Calculated properties

AsO (P3m1) was studied in r²SCAN, where its G-modulus equals 2 GPa and its tensile modulus equals 5 GPa.
Within r²SCAN, a neutral S vacancy in Dy5AsS5 (C2/m) (S-rich) is found to have a ΔEf of 4.98 eV.
Bi₂TlTe₄ (No. 166) was studied in r2SCAN+rVV10, where its total magnetic moment per atom equals 0.00 μ_B/atom.
Ra₂PO₂N₂H (No. 62) was studied in r2SCAN+rVV10, where its incompressibility equals 77 GPa.